Calculated properties

Formula; Space group; Theory; Density of states within about 0.2 eV of the Fermi energy [states/eV per atom]
Pb3Si5; #160; r²SCAN; 0.058
La2MgZnN; #123; HSE; 0.572
TaWInC; #187; AM05; 0.446
Hf3ZrN; Pm-3m; vdW-DF-C09; 0.823